DFT results

BCl3 adsorbed on TiN(111) with F occupying all sites of the next N layer, coverage 1.08 per nm², intact / r²SCAN+rVV10 (remark: not checked against measurements; an idealized termination) / adsorption energy E_ads (negative = exothermic): -0.36 eV
AlH2(acac) adsorbed on Al/Cu-terminated θ-CuAl2(101), acac: acetylacetonate / RPBE//rev-vdW-DF2 (remark: the same calculation in rev-vdW-DF2 missed its lab check) / E_ads (negative if bound): 0.08 eV / formation energy referenced to solid Al and gas-phase CH4, H2O and H2: 5.26 eV
SiH2I2 adsorbed on Ru/Si-terminated CsCl-type RuSi(110) precovered with 2.1 tmm per nm², 0.97 nm² cell, tmm: trimethylenemethane / RPBE//rev-vdW-DF2 (remark: the same calculation in rev-vdW-DF2 missed its lab check on clean surfaces; the surface itself rearranges; the layer rearranges into a higher form than its reference, and a lower one may exist; it may split as it lands) / E_ads (negative if bound): 0.21 eV / coverage-induced change in adsorption energy from the clean surface (positive if weaker): 1.01 eV
SiH4(ad) on a Mo(321) slab preloaded with 1.8 acac ligands per nm², 1.67 nm² cell, acac: acetylacetonate / optB88-vdW//rev-vdW-DF2 (remark: the same calculation in rev-vdW-DF2 missed its lab check on clean surfaces; an adsorbed state may be short-lived; it may split as it lands; the layer has a lower arrangement that the search missed) / E_ads (negative if bound): -1.49 eV
CHF3 on clean GaAs(110), coverage 0.74 per nm², intact / rev-vdW-DF2//r²SCAN+rVV10 (remark: the same calculation in r2SCAN+rVV10 missed its lab check) / adsorption energy E_ads (negative = exothermic): -0.20 eV
SiMe3(NMe2) adsorbed on β-Si3N4(0001) with 6.0 Si-H and 6.0 NH per nm², coverage 0.67 per nm², intact / rev-vdW-DF2//r²SCAN+rVV10 (remark: not checked against measurements) / adsorption energy E_ads (negative = exothermic): -0.53 eV
InMe3 adsorbed on Co(0001), with a full layer of H in fcc hollows, coverage 1.19 per nm², intact / r²SCAN+rVV10 (remark: not checked against measurements) / adsorption energy E_ads (negative = exothermic): -0.68 eV
OH on Si(100)-(2×1) with each dimer atom capped by a single Br, coverage 0.85 per nm², intact / ωB97M-V//r²SCAN+rVV10 (remark: not checked against measurements; a bond of the surface opens) / adsorption energy E_ads (negative = exothermic): -2.59 eV
Al(N(CH3)2)F2 adsorbed on Al-terminated Ni2Al3(10-11) / rev-vdW-DF2 (remark: this method missed its lab check) / E_ads (negative if bound): -2.90 eV / formation energy w.r.t. Al(s) + CH4(g) + NH3(g) + HF(g) + H2(g): -3.89 eV
CH3C(CH3)NH adsorbed on Al-terminated NiAl(100) / r²SCAN+rVV10//rev-vdW-DF2 (remark: the same calculation in rev-vdW-DF2 missed its lab check) / E_ads (negative if bound): -2.68 eV / reaction energy to form it from the gases CH4, NH3 and H2: 0.84 eV
IrCl3 on IrSi(011) (axes b < a < c), Si termination, precovered with 8.3 I per nm², 1.57 nm² cell / optB88-vdW//rev-vdW-DF2 (remark: the same calculation in rev-vdW-DF2 missed its lab check on clean surfaces; the layer rearranges into a higher form than its reference, and a lower one may exist; it may split as it lands) / E_ads (negative if bound): -2.31 eV
SiCl4 adsorbed on Ni-terminated δ-Ni2Si(100) (axes b < a < c) precovered with 2.9 PF3 per nm², 1.05 nm² cell / rev-vdW-DF2 (remark: this method missed its lab check on clean surfaces) / E_ads (negative if bound): -0.69 eV / coverage-induced change in adsorption energy from the clean surface (positive if weaker): 0.26 eV